First-principles data

crystal; symmetry; case; theory; remark; result
BPSG with an atomic ratio B:P:Si = 3:2:14 (modeled as Si28B6P4O75); -; reaction P=O + H2O → P(OH)-OH of one molecule with one P=O bond, at one 1.46 Å bond picked for a low product, with the attacked P bonded to 4 O, and the double bond's O to 1 P; PBE0-D3(BJ) on r2SCAN+rVV10 geometries; "barely checked against measurements; the glass is a bond-switching model; other bonds change too; probably about 0.2 eV too low, to judge by coupled cluster on molecules; includes the molecule's move from another atom, where it may react more easily"; activation barrier (from the molecule's lowest state beside the bond) 2.53 eV
silicon substituted on the hafnium site at the 180° domain wall on (010) in ferroelectric Pca2_1 HfO2; -; with the tetragonal pattern kept and the polar layers in register, at -1% biaxial strain across the polar axis, charge 0, defect at (0, 0, 0) of the non-polar parent's cell, one defect per 53 Å² of wall, wall moving with oxygen staying in its cation tetrahedron; r2SCAN on r2SCAN+rVV10 geometries; not checked against measurements; barrier for the same area of wall without the defect 0.235 eV
adsorbate-free Cu (111) facet; -; "Br atom (bonded to Hf, and to Cu of the surface; one of 2 alike) of intact adsorbed HfBr4, coverage = 1.14/nm2"; PBEsol ΔSCF on r2SCAN+rVV10 geometries; not checked against measurements; core-level Br 3d5/2 binding-energy shift (relative to Br bonded to Hf in gaseous HfBr4, after adding the adsorbate-free surface's work function) -2.26 eV
aqueous conversion of [MoO(H2O)5]²⁺ (distorted octahedral, singlet) to [Mo(OH)2(H2O)4]²⁺ (octahedral, triplet); -; balanced with H2O(l); LC-ωPBE-D3(BJ)/SMD//B3LYP-D4 with no outer waters; not checked against measurements; standard Gibbs energy change at 25 °C 8.5 kJ/mol
amorphous form of InGaZnO4; -; "O atom (bonded to 1 In, 1 Ga and 1 Zn; 3.25 Å from the defect) at an O vacancy (charge 0; the missing O was bonded to 1 In, 1 Ga and 2 Zn; nearest metals Zn at 1.5 Å, Ga at 2.0 Å, Zn at 2.3 Å, In at 2.9 Å and Ga at 3.3 Å)"; r2SCAN meta-GGA; "such values missed their lab check; a learned potential made the glass"; "quadrupole coupling C_Q of ¹⁷O 5.02 MHz; field-gradient asymmetry η 0.57"
hydrogenated amorphous silicon carbonitride (a-SiCN:H, 39 at.% H, Si36N22C28H54 cell); -; reaction Si-CH3 + H2S → Si-SH + CH4 of one molecule with one Si-CH3 bond, product geometry after breaking one typical 1.86 Å bond that joined the target Si (neighbors: 2 N, 2 C) to the leaving C (neighbors: 3 H, 1 Si, angles to this bond 110°, 111° and 112°); r2SCAN+rVV10; the glass is a bond-switching model; distance from the attacked Si to the molecule's S 2.14 Å
alpha-Al2O3; R-3c; Ga on Al's site next to a vacancy of Al, charge -3, atom: O with 2 Al at 1.76 to 1.83 Å and 1 Ga at 1.80 Å, 1.8 Å from the defect; HSE06 ΔSCF on r2SCAN geometries; such values missed their lab check; core-level O 1s binding-energy shift (relative to the perfect crystal) -1.92 eV
fragmentation of surface-bound Al(iPr-amd)(C2H5)2 into Al(C2H5)2 and iPr-amd adsorbates on the (110) face of NiAl (Al/Ni-terminated); -; iPr-amd: N,N'-diisopropylacetamidinate; r2SCAN+rVV10//rev-vdW-DF2; this method puts whole depositions too far uphill; reaction energy (each species adsorbed separately) -0.39 eV
C; Fd-3m; interstitial C next to interstitial H, charge +1, Cs symmetry, local vibrational mode: the 6th highest of 6 found about its light atoms, an asymmetric C-C-C stretch; r2SCAN meta-GGA; -; "isotope shift of the harmonic wavenumber (¹³C in place of ¹²C at the defect's C) -15.9 cm-1; isotope shift of the harmonic wavenumber (¹³C in place of ¹²C at a C 1.44 Å from the defect's C) -19.4 cm-1"
gas-phase dissociation NiCp(allyl)⁻ → Ni(allyl)⁻ + Cp; -; -; ωB97M-V//ωB97X-D3(BJ); not checked against measurements; dissociation energy at 0 K 3.66 eV
H interstitial in 2:3:1 (In:Ga:Zn) amorphous In-Ga-Zn oxide; -; mean of the samples; HISS; "a learned potential made the glass; the activation energy is too high, to judge by measurements"; long-range migration barrier from the deepest site (charge +1) 1.52 eV
Si adatom on Rh-terminated Pnma Rh2Si(100); -; most stable termination, unreconstructed; r2SCAN + transition-state theory with r2SCAN vibrations; this method missed its lab check on pure metals' adatoms; "log10 of the defect's own diffusion coefficient in cm²/s at 300 °C (along [010]) -11.1; log10 of the surface mass-transport diffusivity δD in cm³/s at 100 °C (along [010], stoichiometric crystal) -43.2; log10 of the surface mass-transport diffusivity δD in cm³/s at 300 °C (along [010], stoichiometric crystal) -31.1; log10 of the surface mass-transport diffusivity δD in cm³/s at 400 °C (along [010], stoichiometric crystal) -27.8"
loss of one Cl atom from adsorbed Al(C2H5)2Cl to the Al/Sc-terminated Al3Sc(111) surface, leaving Al(C2H5)2* and Cl*; -; -; harmonic transition-state theory on rev-vdW-DF2; "this method missed its lab check on barriers; no saddle was found on the path"; "log10 of the forward rate constant in s⁻¹ (200 °C) 11.8; log10 of the forward rate constant in s⁻¹ (300 °C) 12.1; log10 of the forward rate constant in s⁻¹ (400 °C) 12.3; log10 of the backward rate constant in s⁻¹ (300 °C, per site at unit coverages) 11.5; log10 of the reaction probability per collision from the gas (300 °C) 0.0"
protolytic elimination of HCl from WCl6 + HCOOH to form W(HCOO)Cl5 in the gas phase; -; -; PW6B95-D3(BJ)//ωB97X-D3(BJ); "the same calculation in ωB97M-V missed its lab check on activation energies; part of the path wasn't followed, so the barrier may be higher"; activation enthalpy at 298 K (from separated reactants, singlet path) 89.5 kJ/mol
the gas-phase dissociative ionization e⁻ + ZnCpEt → ZnEt + Cp⁺ + 2 e⁻; -; -; PBE0-D3(BJ)//ωB97X-D3(BJ); not checked against measurements; thermochemical threshold energy at 0 K 11.18 eV
reaction step from N(CH3)2* and CH3OH* to HN(CH3)2* and CH3O* on the Mo(110) facet; -; -; optB88-vdW//rev-vdW-DF2; not checked against measurements; reaction energy (each species adsorbed separately) -0.87 eV
NH3-assisted Si-O hydrolysis step in aqueous etching of SiO2 (modeled by the SiF3-OSi(OH)3 cluster); -; 3 added explicit waters, c(etchant) = 1 mol/L, along the associative path; ωB97M-V/SMD//B3LYP-D4; this method missed its lab check; "Gibbs energy of the third intermediate relative to the separated reactants (adduct, 25 °C) -25.4 kJ/mol; Gibbs energy of the fourth transition state relative to the separated reactants (3 H transfers, 25 °C) 14.8 kJ/mol; Gibbs energy of the fourth intermediate relative to the separated reactants (adduct, 25 °C) 3.6 kJ/mol; Gibbs energy of the fifth transition state relative to the separated reactants (Si-O breaks, 25 °C) 7.1 kJ/mol; Gibbs energy of the product complex relative to the separated reactants (25 °C) -42.2 kJ/mol"
clean TiN(100); -; "C atom (bonded to H, C and N; 4.3 Å above the adsorbate-free surface's top heavy atom) of intact adsorbed imidazole, coverage = 0.86/nm2"; r2SCAN on r2SCAN+rVV10 geometries; -; Bader charge of C (ground state) 0.19 e
a free-standing (010) film of 6 cation layers cut from polar orthorhombic (Pca21) ZrO2; -; polar axis c, with 3 H2O taken up on each face per 27 Å² cell; r2SCAN on r2SCAN+rVV10 geometries; "not checked against measurements; some molecules are loosely bound and turn easily; sensitive to the arrangement of H"; magnitude of the difference between its faces' vacuum levels 0.01 eV
amorphous indium gallium zinc oxide with an atomic ratio of In:Ga:Zn = 3:1:2; -; "O atom (bonded to 1 In and 2 Zn; 2.72 Å from the defect) at interstitial H (charge -1; as H on metal; nearest metals Zn at 1.7 Å, In at 1.9 Å, Ga at 2.4 Å, Zn at 3.2 Å and In at 3.3 Å)"; r2SCAN meta-GGA; "not checked against measurements; a learned potential made the glass; usually not the lowest form at this charge; without the cell's charged background, about 0.2 eV higher per unit of positive charge; with the core hole its sign may differ"; "initial-state O 1s binding-energy shift (relative to its element's mean in the defect-free film) -0.17 eV; initial-state O 1s binding-energy shift (relative to the same atom without the defect) -0.20 eV"
the gas-phase dissociative ionization e⁻ + FeH2(CO)2 → FeH2(CO)⁺ (rearranged) + CO + 2 e⁻; -; -; PBE0-D3(BJ)//ωB97X-D3(BJ); not checked against measurements; thermochemical threshold energy at 0 K 7.98 eV
W; Im-3m; free-standing 2.24 nm thick (110) film, at 300 K, for charge transport in the [001] direction in a slab of 10 atomic planes; RPBE on rescaled r2SCAN geometries; not checked against measurements; "ballistic conductance per width 29.7 G₀/nm; ballistic conductance per cross-sectional area 1.02 ×10¹⁵ S/m²; ratio to the bulk's ballistic conductance per area 1.13; ratio to the bulk's conductivity (at the same constant relaxation time) 0.976"
SiO2 on (001)-oriented Si; -; Si dangling bond (backed by three Si, a model of the Pb1 centre) with added CH3 near the interface, 0.7 Å from interface 2 on the Si side; r2SCAN meta-GGA; "one site in one model; the site was built around H, so may be tight; a lower structure may be missing; not checked against measurements"; "binding energy (positive if bound) relative to a free CH3 radical (charge 0 before and after) 2.82 eV; binding energy (positive if bound) relative to a free CH3 radical (Fermi level at the VBM of Si) 2.82 eV; binding energy (positive if bound) relative to a free CH3 radical (Fermi level at mid-gap of Si) 2.82 eV; binding energy (positive if bound) relative to a free CH3 radical (Fermi level at the CBM of Si) 2.75 eV"
BuOH adsorbed on amorphous SiO2 with 4.1 Si-CH3 per nm²; -; molecular adsorbate, areal density 0.69 nm⁻²; HSE06-D3//r2SCAN+rVV10; "not checked against measurements; one small patch, and a learned potential made the glass"; adsorption energy (negative if bound) -0.66 eV